Simulation summary

When the dissociation of adsorbed Mo(OH) into adsorbed MoO and H on Mo/N-terminated β-Mo2N(001) is calculated with rev-vdW-DF2 (remark: this method missed its lab check), the activation barrier from the adsorbed reactant is 1.09 eV. We ran HSE06 on r2SCAN geometries on a Zn atom (bonded to 5 O; 3.24 Å from the defect) at an O vacancy (charge +2; the missing O was bonded to 2 In and 2 Zn; nearest metals In at 2.1 Å, Zn at 2.6 Å, Zn at 2.6 Å, In at 2.7 Å and Zn at 3.2 Å) in amorphous indium zinc oxide with an atomic In:Zn ratio of 1:3 (remark: such values missed their lab check; a learned potential made the glass; includes a lasting rearrangement of the glass) and found that its quadrupole coupling C_Q of ⁶⁷Zn is 23.5 MHz.